compound & system & theory & remark & total electron ionization cross section at 70 eV [Å²] & total electron ionization cross section at 100 eV [Å²] & total electron ionization cross section at 200 eV [Å²] & total electron ionization cross section at 500 eV [Å²] & total electron ionization cross section at 1000 eV [Å²] \\
\hline
gaseous BBr & name: boron monobromide & binary-encounter-Bethe (BEB) theory on Hartree-Fock orbitals with an ωB97M-V threshold & not checked against measurements & 5.88 & 5.50 & 4.11 & 2.30 & 1.37 \\
gaseous VH4 & name: vanadium tetrahydride & binary-encounter-Bethe (BEB) theory on Hartree-Fock orbitals with an ωB97M-V threshold & not checked against measurements; Hartree-Fock's electronic state may differ from DFT's & 5.46 & 5.26 & 4.18 & 2.49 & 1.52 \\
gaseous SbCl2(NMe2) & name: dichloro(dimethylamido)antimony & binary-encounter-Bethe (BEB) theory on Hartree-Fock orbitals with an ωB97M-V threshold & not checked against measurements & 17.7 & 17.0 & 13.2 & 7.62 & 4.58 \\
gaseous Ga(allyl)3 & name: tris(allyl)gallium & binary-encounter-Bethe (BEB) theory on Hartree-Fock orbitals with an ωB97M-V threshold & not checked against measurements & 25.2 & 24.4 & 19.4 & 11.5 & 7.04 \\
gaseous SbI & name: antimony monoiodide & binary-encounter-Bethe (BEB) theory on Hartree-Fock orbitals with an ωB97M-V threshold & not checked against measurements & 10.3 & 9.17 & 6.45 & 3.46 & 2.02 \\
gaseous c-Si6H12 & name: cyclohexasilane & binary-encounter-Bethe (BEB) theory on Hartree-Fock orbitals with an ωB97M-V threshold & not checked against measurements & 23.8 & 21.8 & 15.9 & 8.73 & 5.14 \\
gaseous ZnH(OMe) & name: hydrido(methoxo)zinc & binary-encounter-Bethe (BEB) theory on Hartree-Fock orbitals with an ωB97M-V threshold & not checked against measurements & 7.59 & 7.64 & 6.53 & 4.21 & 2.69 \\
gaseous RuCpEt(CO)2 & name: dicarbonyl(cyclopentadienyl)(ethyl)ruthenium & binary-encounter-Bethe (BEB) theory on Hartree-Fock orbitals with an ωB97M-V threshold & not checked against measurements; Hartree-Fock's electronic state may differ from DFT's & 25.6 & 25.4 & 20.8 & 12.5 & 7.66 \\
gaseous AsHI & name: hydridoiodoarsenic & binary-encounter-Bethe (BEB) theory on Hartree-Fock orbitals with an ωB97M-V threshold & not checked against measurements & 9.62 & 8.73 & 6.26 & 3.40 & 1.99 \\
gaseous ZnEt(OEt) & name: ethoxo(ethyl)zinc & binary-encounter-Bethe (BEB) theory on Hartree-Fock orbitals with an ωB97M-V threshold & not checked against measurements & 15.0 & 14.9 & 12.4 & 7.65 & 4.78 \\
gaseous VBr2 & name: vanadium dibromide & binary-encounter-Bethe (BEB) theory on Hartree-Fock orbitals with an ωB97M-V threshold & not checked against measurements; Hartree-Fock's electronic state may differ from DFT's; may be too high, from the shift of the highest orbital & 12.9 & 12.0 & 9.03 & 5.15 & 3.09 \\
gaseous InMe2(acac) & name: (acetylacetonato)dimethylindium & binary-encounter-Bethe (BEB) theory on Hartree-Fock orbitals with an ωB97M-V threshold & not checked against measurements & 23.2 & 23.0 & 18.9 & 11.4 & 7.04 \\
gaseous SiHClI & name: chloroiodosilyl radical & binary-encounter-Bethe (BEB) theory on Hartree-Fock orbitals with an ωB97M-V threshold & not checked against measurements & 11.6 & 10.8 & 7.93 & 4.39 & 2.59 \\
gaseous Pd(PF3)3 & name: tris(trifluorophosphine)palladium & binary-encounter-Bethe (BEB) theory on Hartree-Fock orbitals with an ωB97M-V threshold & not checked against measurements; Hartree-Fock's electronic state may differ from DFT's & 18.3 & 19.6 & 17.9 & 11.8 & 7.49 \\
gaseous SiF3(NMe2) & name: (dimethylamino)trifluorosilane & binary-encounter-Bethe (BEB) theory on Hartree-Fock orbitals with an ωB97M-V threshold & not checked against measurements & 11.4 & 11.8 & 10.2 & 6.38 & 3.98 \\
gaseous InMe3(NH3) & name: amminetrimethylindium & binary-encounter-Bethe (BEB) theory on Hartree-Fock orbitals with an ωB97M-V threshold & not checked against measurements & 17.0 & 16.5 & 13.2 & 7.84 & 4.79 \\
gaseous Si(SiH3)F2 & name: difluoro(silyl)silicon & binary-encounter-Bethe (BEB) theory on Hartree-Fock orbitals with an ωB97M-V threshold & not checked against measurements & 8.43 & 8.31 & 6.77 & 4.09 & 2.51 \\
gaseous IrO(OH)2 & name: dihydroxooxoiridium & binary-encounter-Bethe (BEB) theory on Hartree-Fock orbitals with an ωB97M-V threshold & not checked against measurements; Hartree-Fock's electronic state may differ from DFT's & 9.11 & 9.37 & 8.10 & 5.11 & 3.19 \\
gaseous LaOCl & name: chlorooxolanthanum & binary-encounter-Bethe (BEB) theory on Hartree-Fock orbitals with an ωB97M-V threshold & not checked against measurements; Hartree-Fock's electronic state may differ from DFT's & 10.7 & 10.4 & 8.16 & 4.76 & 2.88 \\
gaseous C3H6 & name: propene & binary-encounter-Bethe (BEB) theory on Hartree-Fock orbitals with an ωB97M-V threshold & not checked against measurements & 7.69 & 7.48 & 5.91 & 3.45 & 2.08 \\
gaseous BMe2(NMe2) & name: (dimethylamino)dimethylborane & binary-encounter-Bethe (BEB) theory on Hartree-Fock orbitals with an ωB97M-V threshold & not checked against measurements & 15.3 & 15.0 & 11.9 & 6.95 & 4.21 \\
gaseous As2H4 & name: diarsane & binary-encounter-Bethe (BEB) theory on Hartree-Fock orbitals with an ωB97M-V threshold & not checked against measurements & 9.61 & 8.79 & 6.37 & 3.48 & 2.05 \\
gaseous MoMeCl3 & name: trichloro(methyl)molybdenum & binary-encounter-Bethe (BEB) theory on Hartree-Fock orbitals with an ωB97M-V threshold & not checked against measurements; Hartree-Fock's electronic state may differ from DFT's & 16.2 & 15.7 & 12.4 & 7.21 & 4.36 \\
gaseous SeCl(NMe2) & name: chloro(dimethylamido)selenium & binary-encounter-Bethe (BEB) theory on Hartree-Fock orbitals with an ωB97M-V threshold & not checked against measurements & 14.5 & 14.0 & 10.9 & 6.29 & 3.79 \\